Crystal, Functional, Distance to the nearest Cu atom at the step's foot [Å], Bader partial charge at the base of the step [e], "Hirshfeld spin moment, absolute value, at the step's foot [Bohr magnetons]"
single Mn adatom at a densely packed step edge of Cu(100), r²SCAN+rVV10, 2.53, 0.62, 4.65